First-principles data

Task: estimate the r²SCAN with HSE06 band edges result for Si vacancy in Ca3Al3NbSi2O14 (P321) (in the growth that favours it most) (remark: further charges may be stable).
Answer: formation energy in the 0 charge state with the Fermi level at the valence band maximum 5.17 eV, formation energy in the -1 charge state with the Fermi level at the valence band maximum 7.83 eV, formation energy in the -2 charge state with the Fermi level at the valence band maximum 10.74 eV, formation energy in the -3 charge state with the Fermi level at the valence band maximum 14.71 eV and formation energy in the -4 charge state with the Fermi level at the valence band maximum 18.68 eV

Task: estimate the DFT (r2SCAN) result for the (10-11) surface of ScMn6Sn6 (P6/mmm) (ending in 2 Sn over 3 Mn).
Answer: mean in-plane tensile surface stress 1.0 N/m